First-principles data

## reaction Rh(EtCp)(cod)* + O* → Rh(cyclo[CCH2CH2CHCHCH2CH2CH])(EtCp)* + OH* on Rh(100), cod: 1,5-cyclooctadiene
RPBE//rev-vdW-DF2 results
remark: this method puts whole depositions too far uphill; an adsorbed state has a lower form, perhaps behind a barrier; an adsorbate's ring lies on the surface, and has nearly left its metal
reaction energy (each species adsorbed separately): -1.02 eV